Computed values

- monoclinic Cs3AgPt2Te4 (C2/m): r2SCAN shear modulus 9 GPa, Young's modulus 25 GPa
- hexagonal HoAu3 (P6_3/mmc): PBE shear modulus 22.5 GPa, Young's modulus 63 GPa